Calculated properties

A neutral Ca-on-Pd antisite defect in CaPdGa₂Ge (I4mm) (25-site supercell) was studied in PBEsol, where its density of states N(E) averaged over approximately EF ± 0.4 eV equals 0.315 states/eV per atom.
MgLi₃ (Pm-3m) was studied in HSE06, where its density of states N(E) averaged over approximately EF ± 0.4 eV equals 0.351 states/eV per atom.
CuInHfO₄ (Pmc2₁) was studied in PBEsol, where its density of states N(E) averaged over approximately EF ± 0.4 eV equals 0.192 states/eV per atom.
TiCoNiGa (F-43m) was studied in PBEsol, where its density of states N(E) averaged over approximately EF ± 0.4 eV equals 0.892 states/eV per atom, its spin polarization ratio near the Fermi energy equals -1.77 % and its largest local spin magnetic moment μ_spin equals 0.123 Bohr magnetons.
Within HSE03, a neutral Nb-on-Hf antisite defect (next to 2 C and 4 N) in Hf₂Nb₂CN₃ (P4/mmm) (32-site supercell) is found to have a density of states N(E) averaged over approximately EF ± 0.4 eV of 0.343 states/eV per atom.
Within PBEsol, Mn₃Co (P4/mmm) (remark: doubtful) is found to have a density of states N(E) averaged over approximately EF ± 0.4 eV of 1.043 states/eV per atom, a spin polarization ratio near the Fermi energy of 53.92 % and a largest local spin magnetic moment μ_spin of 2.430 Bohr magnetons.
Within r²SCAN+SOC, a C atom occupying a N lattice site in Hf₃GaN₂ (P6₃/mmc) (1 out of 16) is found to have a density of states N(E) averaged over approximately EF ± 0.4 eV of 0.361 states/eV per atom.
Within PBEsol, a neutral Ru-on-Zn antisite defect in RuNi₆Zn (P4/mmm) (32-site supercell) is found to have a density of states N(E) averaged over approximately EF ± 0.4 eV of 1.500 states/eV per atom, a spin polarization ratio near the Fermi energy of -1.79 %, a net spin magnetisation per cell of 2.772 Bohr magnetons and a largest local spin magnetic moment μ_spin of 0.260 Bohr magnetons.
Within AM05, the neutral Ge vacancy (site 1 of 3) in YNi₆Ge₆ (P-31m) (39-site supercell) is found to have a density of states N(E) averaged over approximately EF ± 0.4 eV of 0.586 states/eV per atom.
A neutral Ni vacancy (site 1 of 3) in Y2Ni4ZnAs3 (P-4m2) (30-atom cell) was studied in TASK, where its density of states N(E) averaged over approximately EF ± 0.4 eV equals 0.475 states/eV per atom.
Sn3Ge4Si5 (Cm) was studied in LDA, where its density of states N(E) averaged over approximately EF ± 0.4 eV equals 0.101 states/eV per atom.
The neutral Rh vacancy in RhPt (P4/nmm) (32-site supercell) was studied in r2SCAN, where its density of states N(E) averaged over approximately EF ± 0.4 eV equals 1.359 states/eV per atom.